SrMg4Ag2 in P42/mnm, (001) surface, 11.4 Å film | HSE12s | work function 3.51 eV
CoFe3Ta2, (10-10) film, thickness ≈ 12 Å, indices referred to the ordered cell, Ru substituted for the outermost Fe | GGA-PBEsol | work function 4.38 eV
YZnRhGe2 in I-4m2, (100) surface, 4.0 Å film | HSE12s | work function 3.97 eV
Ni3Pt in R-3m, (10-10) face, 6.0 Å thick film | r2SCAN+rVV10 | work function 4.86 eV
Al4ZnNi in I41/amd, (110) face, 10.2 Å thick film | DFT-LDA | work function 4.54 eV
V3W in Fm-3m, (110) surface, 6.4 Å film | HISS | work function 5.09 eV
AlLa2Mg in Fm-3m, (110) face, 13.5 Å thick film | r2SCAN+SOC | work function 3.30 eV
TiWTa2C4, (100) film, slab thickness of about 9 Å | GGA-PBEsol | work function 3.81 eV
BiAuBaSe3 in P21/m, (100) face, 8.4 Å thick film | WC | work function 4.47 eV
nickel polonide (NiPo) in P63/mmc, (10-10) face, 3.6 Å thick film | HSE12s | work function 4.43 eV
Pd8In, (110) film, about 12 Å thick ({100} on the underlying cubic axes), with Cu for the outermost Pd | GGA-PBEsol | work function 4.42 eV
HfTiTe4 in P2/m, sheet, 3 layers | r2SCAN+D3(BJ) | work function 4.95 eV